DFT results

## Nb4Cu3 (P6/mmm)
DFT-r2SCAN results
K0: 181 GPa

## Sr2Ti2O5 (P4/mmm)
DFT-PBEsol results
K0: 142 GPa

## Nb2Pt7 (C2/m)
PET-OMat-S (machine-learned potential) results
K0: 221 GPa

## CaLa2IrO6 (R-3), on the lattice of CaLa2CoO6
DFT-PBEsol results
K0: 196 GPa

## Mn3Pd4 (C2/m)
DFT-r2SCAN results
remark: not the ground state
K0: 134 GPa

## Hf3Ta3Si4 (Amm2)
PET-OMat-S (machine-learned potential) results
K0: 176 GPa

## Zr3TaC4 (Pm-3m)
DFT-PBEsol results
K0: 263 GPa

## SnGe5Se5Te (P3m1)
PET-MAD-S 1.6 (machine-learned potential) results
K0: 30 GPa

## Ca4TaNbO9 (P3c1)
MACE-MPA-0 (machine-learned potential) results
K0: 109 GPa

## Al3Mo2Cu (P4/mmm)
DFT-HSE06 results
K0: 141 GPa

## InGa2Al2P5 (C222)
SevenNet-l3i5 (machine-learned potential) results
K0: 71 GPa

## CuAl5 (P-3m1)
MACE-MPA-0 (machine-learned potential) results
K0: 86 GPa